Simulation summary

Q: What does HSE06 on r²SCAN geometries give for a Ga atom (bonded to 4 O; 3.29 Å from the defect) at an O vacancy (charge 0; the missing O was bonded to 1 In and 2 Zn; nearest metals In at 1.7 Å, Zn at 1.7 Å, Zn at 2.9 Å, Ga at 3.1 Å and Ga at 3.3 Å) in amorphous InGaZnO4 of low density (5.24 g/cm³) (remark: such values missed their lab check; a learned potential made the glass)?
A: The quadrupole coupling C_Q of ⁷¹Ga is -9.9 MHz.